First-principles data

HSE06 hybrid DFT run on TaCuAl₆ [P4/mmm, No. 123], neutral Va(Al) (next to 8 Al and 4 Cu), 32 atoms/cell finished: density of states within about 0.4 eV of the Fermi level = 0.402 states/eV per atom
vdW-DF-cx run on Ru₃Ir (112̄0) surface [P6̄m2, No. 187], 5.4 Å thick finished: work function = 4.41 eV
PBEsol+SOC run on gadolinium fluoride (GdF₃) [Pnma, No. 62], (100)-oriented surface, 9.8 Å thick finished: net magnetic moment = 1.74 μB per atom
HSE06 hybrid DFT run on Ag₂TlAsS₄ (010) surface [I222, No. 23], 6.8 Å thick (remark: doubtful) finished: surface energy = 0.13 J/m²
HSE06 hybrid DFT run on KBiSTe (112̄0) surface [R3m, No. 160], 6.4 Å thick finished: mean distance to the nearest neighbour = 2.791 Å, distance between the film's outermost nuclei = 4.822 Å, shortest distance between two atoms = 2.428 Å
HSE06 hybrid DFT run on Ni₆Cu₃Sn₂Sb (101̄0) surface [P3̄m1, No. 164], 7.2 Å thick (remark: doubtful: it includes the strain energy of another functional's geometry) finished: surface energy = 1.51 J/m²
HISS run on SnSi₂ [P2/m, No. 10] finished: computed widest gap near the Fermi level = 0.830 eV, computed gap between filled and empty levels = 0.830 eV
r²SCAN+D3(BJ)-ATM run on CaTe3O8 [C2/c], Se substituting for O (site 2 of 4), 1 in 16 finished: substitution energy = 3.54 eV
HSE06 hybrid DFT run on RbLi₂BiCl₆ [R3̄, No. 148] finished: computed smallest direct gap = 4.807 eV
HISS run on iron vanadate-IV (001) surface, 4.8 Å thick (remark: not the ground state) finished: computed band gap = 4.07 eV [experiment: bulk FeVO4 (phase I, P-1): band gap 2.1 eV]
vdW-DF run on VPt₃S₄Se₄ [Pm, No. 6], two-dimensional (2D) nanosheet, 1-layer finished: largest spin moment on one atom = 1.150 μB
DFT (PBEsol) run on CaTi₂WO₈ (100) surface [C2/m, No. 12], 7.0 Å thick finished: ionization potential = 7.16 eV